Calculated properties

Within r2SCAN+rVV10, Sr6Cd2As2S5 [R-3m, rhombohedral] is found to have a shear modulus of 35 GPa and a Young's modulus of 86 GPa.

MgNiO3 [P-31c, trigonal] was studied in r2SCAN+U+rVV10, where its shear modulus equals 99 GPa and its Young's modulus equals 253 GPa.